DFT results

compound & system & method & remark & ²⁹Si isotropic hyperfine coupling constant [MHz] & axial component b of the ²⁹Si hyperfine tensor (A∥ = a + 2b) [MHz] \\
\hline
4H-silicon carbide & As–Mg complex (As_Si–Mg_Si), 4H polytype, charge 0, spin 1/2, on the quasi-cubic site of Si and the quasi-cubic site of Si, about C1 symmetry, nucleus: Si with 4 C at 1.85 to 1.89 Å, 1.85 Å from the atom with the most spin, the higher in isotropic coupling's size of 2 such & HSE06 & the isotropic part lacks core polarization & 30.3 & 0.55 \\